## GaZnMn2Ge2 in Cmcm
vdW-DF-cx results
remark: doubtful: it includes the strain energy of another functional's geometry
enthalpy of mixing ΔH_mix from the I4/mmm end members MnGaGe and MnZnGe: -17.24 meV per atom